Simulation summary

We ran rev-vdW-DF2//r2SCAN+rVV10 on the reaction [C4H9S]* + MoO2Cl2 → Cl* + [C4H9S]MoO2Cl at a full inhibitor layer of butanethiol (bound by BuSH + F* → C4H9S* + HF; 4.2 per nm²), less one molecule per cell, on F-terminated amorphous HfO$_{2}$ (6.7 F nm⁻²) (1.19 nm² cell) (remark: not checked against measurements; one patch of a glass that a learned potential made; other bonds change too; the slab has a lower form) and found that its ΔE$_{rxn}$ (separated reactants → adsorbed products) is -0.65 eV and its ΔE$_{r}$ for non-interacting reactants going to non-interacting products is 0.27 eV.
When the reaction Mo(cht)(CO)2* + H2 → Mo(cht)(CO)2(H2) (which leaves the surface) on AlN(0001), with NH2 on three in four of the top Al atoms and NH3 on the rest, carrying the product of Mo(cht)(CO)3 → Mo(cht)(CO)2* + CO (1.00 nm² cell) is calculated with ωB97M-V//r2SCAN+rVV10 (remark: not checked against measurements; the polar slab has an unscreened field), the ΔE$_{r}$ for non-interacting reactants going to non-interacting products is 0.52 eV.
We ran r2SCAN+rVV10 on the reaction O-H* + RuCp2 → O-Ru(C5H5)* + CpH (RuCp2 = bis(cyclopentadienyl)ruthenium) on amorphous SiO$_{2}$ after drying, with exposed, strained Si and a free OH coverage of 1.4 per nm² (1.45 nm² cell) (remark: not checked against measurements; one patch of a glass that a learned potential made; the slab has a lower form) and found that its ΔE$_{rxn}$ (separated reactants → adsorbed products) is 0.40 eV, its ΔE$_{r}$ for non-interacting reactants going to non-interacting products is 2.07 eV and its product desorption energy is 1.67 eV.
We ran rev-vdW-DF2//r2SCAN+rVV10 on the reaction Ru(tmm)(CO)3 → C7H5O3Ru* + H* (by C-H scission; Ru(tmm)(CO)3 = tricarbonyl(trimethylenemethane)ruthenium) on Ru(0001), with a full layer of H in fcc hollows (1.01 nm² cell) (remark: not checked against measurements) and found that its ΔE$_{rxn}$ (separated reactants → adsorbed products) is 1.32 eV.